Formula & Symmetry & Case & Functional & Remark & Mean initial-state S 2p binding energy shift of 2 atoms at 4.0 Å from the defect centre, relative to the pristine crystal [eV] & Mean initial-state Mo 3d binding energy shift of 2 atoms at 4.1 Å from the defect centre, relative to the pristine crystal [eV] \\
\hline
molybdenite (MoS2) & No. 194 & (O_S–Ta_Mo) defect complex, 2H polytype, at the measured lattice, charge -1 & DFT (r2SCAN) & such values missed their lab check, which had only other elements & -0.39 & -0.49 \\